Calculations on orthorhombic Si2CN4 in Aea2, #41 (biaxially strained by +1% in the (001) plane, cell otherwise fixed) with GGA-PBEsol yield a strain energy per atom of 3.708 meV atom⁻¹ and an average in-plane stress (tensile positive) of 4.417 GPa.
With GGA-PBEsol, we obtain for rhombohedral CdCN2 (cadmium cyanamide) in R-3m, #166 ((0001) plane strained biaxially by +0.5%) a strain energy per atom of 0.265 meV atom⁻¹ and an average in-plane stress (tensile positive) of 0.647 GPa.
With Stillinger-Weber (force field), we obtain for tetragonal CdZn3Te4 in P-4m2, #115 ((001) plane strained biaxially by -0.8%) a strain energy per atom of 0.840 meV atom⁻¹ and an average in-plane stress (tensile positive) of -0.567 GPa.
Calculations on Pb4SSe2Te in R3m (-1.5% biaxial strain in the (11-20) plane) with PET-OMat-S (machine-learned potential) yield a strain energy per atom of 3.308 meV atom⁻¹ and an average in-plane stress (tensile positive) of -1.196 GPa.
With GFN1-xTB (tight binding), we obtain for tetradymite-type Bi2Te2Se in R-3m (+3% uniaxial strain along [1-100], other dimensions held) a strain energy per atom of 6.396 meV atom⁻¹ and a uniaxial stress σ (positive in tension) of 2.260 GPa.
With PET-OMAD-S (machine-learned potential), we obtain for Cu2Al2SeS3 in C2 (+2% uniaxial strain along [010], other dimensions held) a strain energy per atom of 2.443 meV atom⁻¹ and a uniaxial stress σ (positive in tension) of 2.078 GPa.
With r²SCAN, we obtain for Li2PbGeS3Se in Cm (+1% biaxial strain in the (010) plane) a strain energy per atom of 0.912 meV atom⁻¹ and an average in-plane stress (tensile positive) of 0.661 GPa.
With LDA+SOC, we obtain for cubic BaSr3O4 in Pm-3m, #221 ((001) plane strained biaxially by +1%) a strain energy per atom of 2.187 meV atom⁻¹ and an average in-plane stress (tensile positive) of 1.974 GPa.
With PET-OMAD-S (machine-learned potential), we obtain for zinc-blende AlP in F-43m (-1% uniaxial strain along [110]) a strain energy per atom of 0.813 meV atom⁻¹ and a uniaxial stress σ (positive in tension) of -1.227 GPa.
Calculations on orthorhombic MgB2C2 in Pnnm, #58 (sheared by +1.8% between the [010] and [001] axes) with r²SCAN yield a strain energy per atom of 0.621 meV atom⁻¹ and a τ_shear of 1.202 GPa.
With PET-OMat-S (machine-learned potential), we obtain for tetragonal Al2BP3 in I-4m2, #119 (sheared by +2.25% between the [001] and [110] axes) a strain energy per atom of 1.998 meV atom⁻¹ and a τ_shear of 1.579 GPa.
Calculations on tetragonal In2Ga2BAs5 in I-4m2, #119 (+1.5% uniaxial strain parallel to [110]) with r²SCAN yield a strain energy per atom of 1.230 meV atom⁻¹ and a uniaxial stress σ (positive in tension) of 1.158 GPa.
Calculations on LaCoPoO6 in P312 (+4.5% biaxial strain in the (0001) plane, other dimensions held) with r²SCAN yield a strain energy per atom of 58.23 meV atom⁻¹ and an average in-plane stress (tensile positive) of 13.89 GPa.
With GGA-PBEsol, we obtain for orthorhombic GeSi3 in Cmcm, #63 (biaxially strained by -2.25% in the (001) plane, cell otherwise fixed) a strain energy per atom of 14.90 meV atom⁻¹ and an average in-plane stress (tensile positive) of -5.385 GPa.
With DFT-LDA, we obtain for Sn2GeSi in R3m (+3% biaxial strain in the (0001) plane) a strain energy per atom of 18.68 meV atom⁻¹ and an average in-plane stress (tensile positive) of 3.391 GPa.
With PET-OMAD-S (machine-learned potential), we obtain for zinc-blende InP in F-43m (+2.4% shear strain between [110] and [001]) a strain energy per atom of 2.029 meV atom⁻¹ and a τ_shear of 1.045 GPa.
With PET-OMat-S+D3(BJ) (machine-learned potential), we obtain for rutile tin dioxide (sheared by +3% between the [100] and [001] axes) a strain energy per atom of 3.037 meV atom⁻¹ and a τ_shear of 2.607 GPa.
With rVV10, we obtain for PdSeO3 in P21/m (-2.4% biaxial strain in the (001) plane, other dimensions held) (remark: doubtful: it relaxed to a cell whose proportions differ from the given one's by over 8%) a strain energy per atom of 4.455 meV atom⁻¹ and an average in-plane stress (tensile positive) of -2.083 GPa.
Calculations on trigonal CdZn5S4Se2 in P3m1, #156 (sheared by +6.75% between the [0001] and [11-20] axes) with r²SCAN yield a strain energy per atom of 7.235 meV atom⁻¹ and a τ_shear of 1.586 GPa.
Calculations on rhombohedral PbSnSSe in R3m, #160 ((0001) plane strained biaxially by -2%) with GGA-PBEsol yield a strain energy per atom of 5.495 meV atom⁻¹ and an average in-plane stress (tensile positive) of -1.656 GPa.
With r²SCAN, we obtain for orthorhombic GaAlB2N4 in Amm2, #38 ((001) plane strained biaxially by +1.6%) a strain energy per atom of 5.950 meV atom⁻¹ and an average in-plane stress (tensile positive) of 7.442 GPa.
With GGA-PBEsol, we obtain for 8H-ZnS in P63mc (+1.6% biaxial strain in the (11-20) plane, other dimensions held) a strain energy per atom of 5.444 meV atom⁻¹ and an average in-plane stress (tensile positive) of 2.748 GPa.
With PET-OMat-S (machine-learned potential), we obtain for orthorhombic GaAlB2Sb4 in Pmm2, #25 (biaxially strained by +3% in the (001) plane, cell otherwise fixed) a strain energy per atom of 18.35 meV atom⁻¹ and an average in-plane stress (tensile positive) of 3.844 GPa.
With GGA-PBEsol, we obtain for sinoite (disilicon dinitride oxide) ((010) plane strained biaxially by -4.5%) a strain energy per atom of 46.58 meV atom⁻¹ and an average in-plane stress (tensile positive) of -14.01 GPa.
With GGA-PBEsol, we obtain for Ta3Sn in Pm-3n (-1.5% uniaxial strain along [111], other dimensions held) (remark: doubtful: a reported test of magnetic order or of stability may not show what is said of it) a strain energy per atom of 1.614 meV atom⁻¹ and a uniaxial stress σ (positive in tension) of -2.553 GPa.
With mBEEF, we obtain for Ba3CaTe4 in Cmmm (+2% biaxial strain in the (001) plane, other dimensions held) a strain energy per atom of 6.738 meV atom⁻¹ and an average in-plane stress (tensile positive) of 1.321 GPa.
Calculations on monoclinic Na2LaBiTeS3 in Pm, #6 (-0.5% uniaxial strain parallel to [001]) with MACE-MPA-0+D3(BJ) (machine-learned potential) yield a strain energy per atom of 0.112 meV atom⁻¹ and a uniaxial stress σ (positive in tension) of -0.276 GPa.
Calculations on orthorhombic SiO2 (silica) in Ibam, #72 ((010) plane strained biaxially by -3.6%) with PET-OMat-S (machine-learned potential) yield a strain energy per atom of 9.430 meV atom⁻¹ and an average in-plane stress (tensile positive) of -3.331 GPa.
Calculations on rhombohedral Sc3In3GaN7 in R3m, #160 (biaxially strained by +1% in the (0001) plane, cell otherwise fixed) with r²SCAN yield a strain energy per atom of 3.661 meV atom⁻¹ and an average in-plane stress (tensile positive) of 4.921 GPa.
With r²SCAN, we obtain for tetragonal HfZr2TiO8 in P-42m, #111 ((100) plane strained biaxially by -1%) a strain energy per atom of 3.052 meV atom⁻¹ and an average in-plane stress (tensile positive) of -4.571 GPa.
Calculations on B-type Sc2O3 in C2/m (+1.5% uniaxial strain along [001], other dimensions held) with GGA-PBEsol yield a strain energy per atom of 2.748 meV atom⁻¹ and a uniaxial stress σ (positive in tension) of 5.274 GPa.
With rev-vdW-DF2, we obtain for tetragonal Cs3Ag2Cl2Br3 in I4/mmm, #139 (+1% uniaxial strain parallel to [110]) a strain energy per atom of 0.388 meV atom⁻¹ and a uniaxial stress σ (positive in tension) of 0.328 GPa.